Calculated properties

- HfZr3O8 (Amm2), -0.5% (010) biaxial strain: r²SCAN (remark: doubtful) orientationally averaged effective hole mass (harmonic average) 1.547 mₑ
- Li2TaNbO6 (P4/m): HSE06@PBE theoretical bandgap 3.86 eV